With r²SCAN, we obtain for a substrate-free layer, 1.88 nm thick, parallel to the (112) plane of Al$_{3}$Hf (I4/mmm) (Al3Ti-type (D0₂₂), slab of 8 atomic layers) a separation of atomic planes 1 and 2 from the top after relaxation of 2.325 Å, a separation of atomic planes 2 and 3 from the top after relaxation of 2.352 Å and a separation of atomic planes 3 and 4 from the top after relaxation of 2.349 Å.

Calculations on a substrate-free layer, 0.59 nm thick, parallel to the (001) plane of tantalum monoarsenide (I4$_{1}$md) (asymmetric slab of 4 atomic layers, ordered F adlayer (8.4 atoms/nm²) on the Ta-terminated top surface) with r²SCAN yield a separation of atomic planes 1 and 2 from the top after relaxation of 0.920 Å, a separation of atomic planes 2 and 3 from the top after relaxation of 1.991 Å and a separation of atomic planes 3 and 4 from the top after relaxation of 1.024 Å.

Calculations on a substrate-free layer, 1.9 nm thick, parallel to the (10$\bar{1}$1) plane of rhenium (P6$_{3}$/mmc) (18 atomic layers thick, outermost Re layer on each side 0.35 Å from the subsurface layer before relaxation) with r²SCAN yield a separation of atomic planes 1 and 2 from the top after relaxation of 0.313 Å, a separation of atomic planes 2 and 3 from the top after relaxation of 1.731 Å and a separation of atomic planes 3 and 4 from the top after relaxation of 0.277 Å.